## 5L WS₂ (AbA/CaC/AbA/CaC/AbA stacking), bottom-up stacking notation, uppercase anions
rev-vdW-DF2 with spin-orbit coupling results
remark: not checked against measurements
conduction band minimum relative to the vacuum above (at 0.53 of the way from Γ to K): -4.427 eV
share of the conduction band minimum on layer 1 from the bottom: 8 %
share of the conduction band minimum on layer 2 from the bottom: 29 %
share of the conduction band minimum on layer 3 from the bottom: 26 %
share of the conduction band minimum on layer 4 from the bottom: 29 %
share of the conduction band minimum on layer 5 from the bottom: 8 %

## a-InGaO (In:Ga = 3:1), In atom (bonded to 6 O; 3.01 Å from the defect) at interstitial H (charge -1; as a hydroxyl; nearest metals Ga at 2.4 Å, Ga at 2.5 Å, In at 2.7 Å, Ga at 2.8 Å and In at 3.0 Å)
r²SCAN results
remark: such values missed their lab check, which had only other elements; a learned potential made the glass; it may ionize in a larger cell; metals trap two of the electrons, and in HSE06 such forms are almost never as stable as charge +1; includes a lasting rearrangement of the glass
quadrupole coupling C_Q of ¹¹⁵In: 215 MHz
field-gradient asymmetry η: 0.66

## MoOI₂ on Si-terminated tetragonal MoSi₂(112)
optB88-vdW//rev-vdW-DF2 results
remark: the same calculation in rev-vdW-DF2 missed its lab check on binding energies; some starts fell apart, so it may be short-lived
harmonic free energy of adsorption at 10 Pa (200 °C): -2.92 eV
harmonic free energy of adsorption at 10 Pa (300 °C): -2.61 eV
harmonic free energy of adsorption at 10 Pa (400 °C): -2.30 eV

## reaction 3 Rh(acac)3(g) + 8 SiH3Cl(g) → Rh3Si4(s) + 9 CH3CCH(g) + 4 SiCl2(g) + 63/8 CH2CO(g) + 9/4 CO2(g) + 12 H2(g) + 45/8 H2O(g), acac: acetylacetonate
ωB97M(2) with measured sublimation enthalpies and rev-vdW-DF2's formation energy of the solid results
remark: the same calculation in ωB97M-V missed its lab check
reaction enthalpy at 298 K: 24.77 eV